crystal	symmetry	system	functional	remark	result	measured
FeB-type titanium monosilicide	-	-	r²SCAN	-	mean linear thermal expansivity at 100 K 2.9 10⁻⁶/K; mean linear thermal expansivity at 200 K 6.5 10⁻⁶/K; mean linear thermal expansivity at 300 K 7.9 10⁻⁶/K; mean linear thermal expansivity at 400 K 8.6 10⁻⁶/K; mean linear thermal expansivity at 500 K 8.9 10⁻⁶/K; mean linear thermal expansivity at 700 K 9.3 10⁻⁶/K	linear thermal expansion coefficient 8.82 10⁻⁶/K (orthorhombic)
Al₂SbP	#115	-	r2SCAN and r2SCAN+rVV10	-	εs 10.8	-
HfBa₂Se₄	#139	CB electrons	r2SCAN with spin–orbit coupling	The undoped crystal's own electrons and holes change the coefficient by 10 μV/K or more up to 10¹⁸ per cm³ at 900 K, and the second set's often at heavier doping and lower temperature too. Those values hang on the gap, and on giving electrons and holes the same relaxation time. r2SCAN usually makes a gap too narrow. HSE06 gives these bands a gap of 1.12 eV	Seebeck coefficient S at T = 900 K and doping concentration 1e+18 cm⁻³ -378 uV/K; Seebeck coefficient S at T = 900 K and doping concentration 1e+19 cm⁻³ -326 uV/K; Seebeck coefficient S at T = 900 K and doping concentration 1e+20 cm⁻³ -137 uV/K	-
Sr(VO)2(PO4)2	Fdd2	-	r2SCAN+U and HSE06	-	elastic constant C44 60.6 GPa; elastic constant C55 98.4 GPa; elastic constant C66 68.7 GPa	-